Calculated properties

## reconstructed NH2,NH-terminated amorphous Si3N4 after addition of HCl at 3.4 per nm², recoil ejection of SiCl(NH2) from the surface, single 17.62 eV recoil event, entire SiCl(NH2) fragment knocked perpendicularly away from the surface, initially held by 2 Si–N bonds with its Si atom 1.89 Å lower than the highest atom, lateral cell area 1.16 nm², 0 K
r2SCAN molecular dynamics results
remark: a learned potential made the glass
SiCl(NH2) displacement along the outward normal at t = 92.47 fs: 3.54 Å
SiCl(NH2) displacement along the outward normal at t = 110.47 fs: 4.04 Å
SiCl(NH2) displacement along the outward normal at t = 127.6 fs: 4.51 Å